Calculated properties

1. Cu2Sb-type diiron arsenide: MACE-MPA-0 (machine-learned potential) formation energy -0.05 eV/atom
2. tantalum niobium carbide TaNbC2 (space group R-3m), (11-20) face, film thickness 7.9 Å: MACE-MPA-0 (machine-learned potential) surface energy 2.63 J/m2
3. hafnium zirconium nitride HfZrN2 (space group C2/m): PBE density of states within about 0.4 eV of the Fermi level 0.319 states/eV per atom
4. scandium aluminum indium nitride Sc3AlIn2N6 (space group Pmm2): PBEsol hole mass (harmonic mean over directions) 0.512 m_e, highest zone-centre vibration of the computed cell 665.6 cm⁻¹
5. NbSiC2(11-20) (space group P3m1), film thickness 8.0 Å: PBE surface energy 1.71 J/m2
6. antifluorite disodium selenide (space group Fm-3m): HSE06@PBE calculated smallest direct gap 2.854 eV
7. Ti3NbAl2C2 (space group P3m1), Cl substituting for C (next to 6 Ti), 1 in 8: PET-OMAD-S (machine-learned potential) substitution energy 1.04 eV
8. niobium molybdenum chromium nitride NbMoCr2N2 (space group P4mm), (110) face, film thickness 4.2 Å: PBE (remark: doubtful) mean distance to the nearest neighbour 2.029 Å, distance between the film's outermost nuclei 2.380 Å, shortest distance between two atoms 1.969 Å
9. Sc2ZnGeO6 (space group R3), neutral Zn-on-Sc antisite (site 1 of 2), 40-atom cell: PBE net spin moment of the cell 1 μB, largest spin moment on one atom 0.117 μB
10. SrCaF4 (space group P4/mmm), neutral Sr vacancy, 48-atom cell: PW91 net spin moment of the cell 2 μB, largest spin moment on one atom 0.174 μB
11. Al2PAs(110) (space group Pmn21), film thickness 6.8 Å: PBEsol ionization potential 5.58 eV
12. manganese zinc bromide MnZnBr4 (space group P2/m), sheet, 1L: HSE06 ionization potential 7.26 eV
13. AlPS4 (aluminium thiophosphate) (space group I-4), (100) face, film thickness 11.1 Å: HSEsol ionization potential 7.20 eV
14. Ga3Se2S (space group Cm), sheet, 2L: PBE electron affinity 3.96 eV
15. TaMo intermetallic, (100) film, ≈10 Å thick, Ta → Ti substitution at the outermost Ta sites: PBE density of states within about 0.2 eV of the Fermi level 1.240 states/eV per atom
16. cadmium zinc telluride CdZnTe2 (space group P3m1), In substituting for Cd (InCd) (site 1 of 2), 1 in every 8 substituted: AM05 (remark: doubtful) net spin moment of the cell 0.462 μB, largest spin moment on one atom 0.115 μB
17. indium aluminum antimonide In2AlSb3 (space group P3m1), (11-20) face, film thickness 9.0 Å: PBE ionization potential 4.63 eV
18. In4P3Sb (space group I-42m), neutral P-on-Sb antisite, 32-atom cell, from the pure elements: PBE+D3(BJ) (remark: doubtful: it includes the strain energy of another functional's geometry) formation energy -0.49 eV
19. Al4GeSiS10 (space group Pmn21), neutral S vacancy (VS) (site 4 of 8), supercell of 32 atoms: HSE06 calculated widest gap near the Fermi level 2.941 eV, calculated gap between filled and empty levels 2.941 eV
20. RuNi intermetallic (space group R-3m), (10-10) face, film thickness 6.1 Å: PBE density of states within about 0.2 eV of the Fermi level 1.843 states/eV per atom
21. indium aluminum phosphide InAl2P3 (space group P3m1), neutral Al vacancy (VAl) (site 2 of 2), supercell of 24 atoms: PBEsol largest shift of a host atom 0.147 Å
22. In3P2As(11-20) (space group P3m1), film thickness 8.4 Å: HSE06@PBE ionization potential 5.50 eV
23. KH (potassium hydride) (space group Fm-3m), (110) face, film thickness 4.0 Å: rev-vdW-DF2 (remark: doubtful: it includes the strain energy of another functional's geometry) surface energy 0.34 J/m2
24. SnSi7C8 (space group F-43m), As substituting for C (AsC) (next to 4 Si), with 12.5% arsenic: r2SCAN lattice constant a 9.158 Å, mean distance from the doped site to its 4 nearest neighbours 2.262 Å, change in volume per atom 9.238 %
25. GaSb (gallium(III) antimonide) (space group P3m1): PBE calculated gap between filled and empty levels 0.000 eV
26. silver yttrium oxide AgYO2 (space group P63/mmc), neutral interstitial Cu (Cu_i), pure-element reservoirs, 32-atom supercell: MACE-MPA-0 (machine-learned potential) (remark: doubtful) formation energy 1.57 eV
27. RuIrCo3 intermetallic (space group I4mm), (110) face, film thickness 3.7 Å: PBEsol mean distance to the nearest neighbour 2.356 Å, distance between the film's outermost nuclei 1.788 Å, shortest distance between two atoms 2.289 Å
28. Ti4Sr2PbBaO12 (space group P4/mmm): r2SCAN formation energy -3.25 eV/atom
29. WO2 (space group P63/mmc), sheet, 2 layers: PBE0@PBE calculated smallest direct gap 3.107 eV
30. Al2TeSe, neutral Se vacancy (VSe) in a sheet, pure-element reservoirs, 36-atom supercell: PBE+D3(BJ) (remark: doubtful: it includes the strain energy of another functional's geometry) formation energy 3.69 eV
31. SnMg2GeO6 (space group R3), neutral Sn vacancy (VSn), supercell of 40 atoms: PBEsol net spin moment of the cell 4 μB, largest spin moment on one atom 0.513 μB
32. 2H-VS2 (space group P63/mmc), sheet, 4 layers: PBE+D3(BJ) density of states within about 0.2 eV of the Fermi level 0.389 states/eV per atom, spin polarisation near the Fermi level -29.08 %, largest spin moment on one atom 0.781 μB